Calculated properties

single chromium adatom at an A-type step, with its square microfacet, on Au(111) / r²SCAN+rVV10 / first-neighbor distance to Au at the foot of the step: 2.67 angstrom / Bader charge at the step's foot: 0.88 e / absolute value of the Hirshfeld magnetic moment at the step's foot: 4.27 Bohr magnetons